Simulation summary

Within r2SCAN+rVV10, the (100) surface of Sm(NH₂SO₃)₃·H₂O (space group P-1) (top layer a half-occupied layer of O, then O, from the bulk band edges) (remark: 4f levels left out) is found to have an electron affinity of 2.2 eV.
The (011) surface of AgC₂N₃ (space group Pnma) (top layer CN₂, then AgC, from the bulk band edges) was studied in HSE06, where its ionization potential equals 6.9 eV.
Within r2SCAN+rVV10 with HSE06 band edges, a tellurium vacancy defect in zinc telluride ZnTe (space group P6₃mc) (Wyckoff 2b, x = 1/3, y = 2/3, z = 0.84, at the chemical potential limit most favourable to the defect) (remark: further charges may be stable) is found to have a formation energy with Fermi level at valence band top (charge +2) of 0.77 eV, a formation energy with Fermi level at valence band top (charge +1) of 2.04 eV, a formation energy with Fermi level at valence band top (charge 0) of 2.38 eV, a formation energy with Fermi level at valence band top (charge -1) of 4.01 eV and a formation energy with Fermi level at valence band top (charge -2) of 5.33 eV.
Manganese diffusing interstitially in Si (net charge 0, unpaired electrons: 3) was studied in HSE06 (remark: The lowest form's or the saddle's largest moves, in the smaller cell and then in HSE06, add up to over 0.8 Å, so HSE06's value is less sure), where its migration barrier (in all three dimensions) equals 0.64 eV.
Within r2SCAN+rVV10 with HSE06 band edges, a gold vacancy defect in Au₂O(SeO₃)₂ (space group Pba2) (remark: further charges may be stable) is found to have a zero phonon line (hole capture at charge 0) of 1.71 eV and a relaxation energy (hole capture at charge 0) of 1.73 eV.
Selenium on the arsenic site in lithium barium arsenide LiBaAs (space group P-6m2) (at the defect's most favorable μ limit) was studied in r2SCAN+rVV10 with HSE06 band edges, where its formation energy with Fermi level at valence band top (charge +1) equals -0.69 eV and its formation energy with Fermi level at valence band top (charge 0) equals 0.52 eV.
The (0001) surface of eta-MgZn₂ (space group P6₃/mmc) (top layer 3 Zn, then Mg and, on the other side, top layer Mg, then Zn) was studied in r2SCAN, where its mean surface energy equals 1.01 J/m² and its mean tensile surface stress averaged over directions equals 2.0 N/m.
Within r2SCAN, the (0001) surface of beta-MoB₂ (space group R-3m) (top layer Mo, then B) is found to have a work function of 4.3 eV.
F on S's site in Cu3AsS4 (space group Pmn21) (site 2a at 0 0.83 0.86, in the growth that favours it most) was studied in r2SCAN with HSE06 band edges (remark: further charges may be stable), where its formation energy with Fermi level in mid gap equals 0.80 eV.
Interstitial H in Ba2Si5N8 (space group Pmn21) was studied in DD-RSH-CAM, where its transition level above valence band (+1/-1) equals 3.16 eV and its transition level below conduction band (+1/-1) equals 1.75 eV.
A gallium vacancy defect adjacent to sulfur on the oxygen site in β-Ga₂O₃ (space group C2/m) was studied in HSE06 (remark: S_O–v_Ga(+3) can rearrange into a lower defect; S_O–v_Ga can rearrange into a lower defect; v_Ga(+1) can rearrange into a lower defect; the host may rearrange around v_Ga(+1); v_Ga can rearrange into a lower defect), where its binding energy (positive if they attract) (S_O(+2) + v_Ga(+1) → S_O–v_Ga(+3)) equals 6.88 eV.
The (001) surface of ordered Ta₀.₂₅Nb₀.₇₅Ru (space group P4/mmm) (top layer a half-occupied layer of Ru, then Nb) was studied in r2SCAN, where its work function equals 3.9 eV.
Within r2SCAN with HSE06 band edges, lithium on the beryllium site in cadmium beryllium selenide CdBe₂Se₃ (space group Fdd2) (8a position with (x, y, z) = (0, 0, 0.5)) (remark: further charges may be stable) is found to have a transition level above valence band (0/-1) of 0.37 eV and a transition level below conduction band (0/-1) of 2.97 eV.
Within r2SCAN, the (40-1) surface of Cu2TiS3 (space group C2/m) (ending in CuS over S) is found to have a tensile surface stress averaged over directions of 0.2 N/m.
The (100) surface of cesium lead oxide Cs₄PbO₄ (space group P2₁/c) (top layer CsO, then Cs, from the bulk band edges) was studied in HSE06, where its ionization potential equals 4.2 eV.
Within r2SCAN with HSE06 band edges, a silicon-on-beryllium antisite in Cu₂BeSiSe₄ (space group I-42m) (at the defect's most favorable μ limit) (remark: further charges may be stable) is found to have a formation energy with Fermi level at valence band top (charge +2) of 0.71 eV, a formation energy with Fermi level at valence band top (charge 0) of 2.01 eV, a formation energy with Fermi level at valence band top (charge -1) of 3.48 eV and a formation energy with Fermi level at valence band top (charge -2) of 5.23 eV.
A neutral gallium vacancy defect in ordered Ga₀.₅Al₁.₅O₃ (space group R-3) (gallium-rich environment) was studied in r2SCAN, where its formation energy equals 9.9 eV.
An oxygen vacancy defect in strontium bismuth oxide SrBi₂O₆ (space group P-31m) was studied in HSE06, where its transition level above valence band (+2/+1) equals 1.76 eV, its transition level below conduction band (+2/+1) equals 1.01 eV, its transition level above valence band (+1/0) equals 2.14 eV, its transition level below conduction band (+1/0) equals 0.63 eV, its transition level above valence band (0/-1) equals 2.70 eV and its transition level below conduction band (0/-1) equals 0.07 eV.
Within HSE06, the (001) surface of Ruddlesden-Popper Sr2SnO4 (space group I4/mmm) (ending in O over Sr, from the bulk band edges) is found to have an ionization potential of 5.3 eV.
Within HSE06, a zinc vacancy defect adjacent to a zinc vacancy defect in zinc selenide ZnSe (remark: v_Zn–v_Zn(0) can rearrange into a lower defect; the host may rearrange around v_Zn–v_Zn(0); v_Zn–v_Zn can rearrange into a lower defect) is found to have a binding energy (positive if they attract) (between neutral defects) of 1.40 eV.
Within r2SCAN with HSE06 band edges, lithium on the calcium site in NaCaSiO₃(OH) (space group P2₁) (remark: further charges may be stable) is found to have a transition level above valence band (0/-1) of 1.95 eV and a transition level below conduction band (0/-1) of 4.35 eV.
The (110) surface of intermetallic Ca₂Au₂Pb (space group P4/mbm) (top layer 2 Pb, then Ca) was studied in r2SCAN, where its work function equals 4.0 eV.
Within r2SCAN, the (001) surface of La11Y5O24 (space group C2) (ending in LaO2 over Y2O2, LaO2 and LaO2, from the bulk band edges) is found to have an electron affinity of 1.2 eV.
Within r2SCAN+rVV10, the (11-1) surface of K₃SmAs₂S₈ (space group C2/c) (top layer a half-occupied layer of K, then a half-occupied layer of K, a half-occupied layer of K and 3 S) is found to have an outer atoms move out from slab middle (K) of -0.27 Å.